DFT results

PET-OMat-S (machine-learned potential) run on InGa₂Sb₃ (P6₃mc) finished: softest optical mode frequency at q = 0 (negative if unstable) = 23.51 cm^-1
PET-MAD-S 1.6 (machine-learned potential) run on TlVC₂ (R3m) finished: softest optical mode frequency at q = 0 (negative if unstable) = 93.83 cm^-1
PET-OMat-S (machine-learned potential) run on WIrO4 (P-421m) finished: softest optical mode frequency at q = 0 (negative if unstable) = -204.5 cm^-1
DFT (PBEsol) run on SnZnSe2 (R-3m) finished: softest optical mode frequency at q = 0 (negative if unstable) = 27.48 cm^-1